Calculated properties

At the r2SCAN+rVV10 level, the (001) facet of MgGeN₂ (magnesium germanium nitride) (I4̄2d) (remark: may be polar) shows a surface energy per unit area of 2.83 J/m2.
According to r2SCAN+rVV10, GeS₂ (germanium disulphide) (C2/c) (remark: without LO-TO splitting) has a highest-frequency Γ mode without LO–TO splitting of 444 cm^-1.
At the r2SCAN+rVV10 level, Zn12GaAl3Sb8Te10 (P1) shows a magnetic moment of 0.00 Bohr magnetons per atom.
At the HSEsol level, Rb₄LiSn₈TeI₂BrCl₁₆ (P1) shows a magnetic moment of 0.00 Bohr magnetons per atom.
According to a model fitted to full electron-phonon transport (PBEsol, on bands fitted to HSE06's), SiP (silicon monophosphide) (P6₃/mmc) (carriers: holes) has a maximum p-type power factor (direction-averaged, from a model fitted to full matrix elements) of 15 μW/(cm K²).
At the r2SCAN+rVV10 level, a CsSr₂As(0001) slab (R3̄m) shows a work function Φ of 1.74 eV.
At the hybrid DFT (HSE06) level, B₂O₃ (boric oxide) (Cmcm) shows a calculated smallest direct gap of 7.64 eV.
According to r2SCAN+rVV10, with independent particles, Os2TaAl (Fm-3m) has a film extinction coefficient at 193 nm of 2.77, a real part of the film's complex refractive index at 193 nm of 1.85 and a thickness giving an optical density (OD) of 3 at a wavelength of 193 nm of 38 nm.
At the r2SCAN+rVV10 level, AgAuAs₂Te₂ (C2) shows a magnetic moment of 0.00 Bohr magnetons per atom.
Experimentally, Bi12SiO20 (I23) has a band gap of 3.25 eV (298 K). At the r2SCANh level, sillenite bismuth silicon oxide shows a calculated band-gap energy of 3.63 eV.
At the r2SCAN+rVV10, for the best-conducting or the mean polarisation level, Li₂Ca₂N (R3̄m) shows a lowest plasmon energy (best-conducting or mean polarization) of 2.39 eV.
According to hybrid DFT (HSE06), SiSe (silicon monoselenide) (P6₃mc) has a calculated band-gap energy of 2.46 eV.